DFT results

With DFT (PBEsol), we obtain for a neutral Cd-on-Te antisite (Cd<sub>Te</sub>) in wurtzite CdTe (supercell size: 36 atoms) (remark: doubtful) a net spin moment of the cell of 0.250 μB and a largest spin moment on one atom of 0.024 μB. Calculations on a Cd-on-Li substitution (Cd<sub>Li</sub>) in Fe1 La2 Li1 O6 (R-3, no. 148) (sublattice concentration 1/4) with r2SCAN+rVV10 (remark: not the ground state) yield a net spin moment of the cell of 11 μB and a largest spin moment on one atom of 2.321 μB. Calculations on a Sr-on-La substitution (Sr<sub>La</sub>) in fergusonite LaNbO<sub>4</sub> (sublattice concentration 1/4) with DFT (PBEsol) yield a net spin moment of the cell of 0.959 μB and a largest spin moment on one atom of 0.063 μB. With TM, we obtain for a neutral Y vacancy (V<sub>Y</sub>) in K2 Sb1 Te4 Y1 (P2/m, no. 10) (supercell size: 32 atoms) (remark: doubtful: the moment doesn't fit the electron count, so bands are partly filled on this k-mesh) a net spin moment of the cell of 2.549 μB and a largest spin moment on one atom of 0.122 μB. With DFT (PBEsol), we obtain for a neutral As interstitial in Sr2AsCl (R-3m) (28-atom cell) a net spin moment of the cell of 1 μB and a largest spin moment on one atom of 0.172 μB. With optB86b-vdW, we obtain for F substituting for O in RbAgO2 (Pmmm) (1 in 16) a net spin moment of the cell of 1 μB and a largest spin moment on one atom of 0.177 μB. With DFT-LDA, we obtain for a neutral V interstitial in VAl2Cl8 (C2/c) (44-atom cell) a net spin moment of the cell of 11 μB and a largest spin moment on one atom of 2.780 μB. Calculations on an Ag-on-Cd substitution (Ag<sub>Cd</sub>) (site 3 of 5) in Cd5 S5 Te1 Zn1 (P3m1, no. 156) (sublattice concentration 1/20) with SCAN0 (remark: doubtful) yield a net spin moment of the cell of 0.000 μB and a largest spin moment on one atom of 0.000 μB.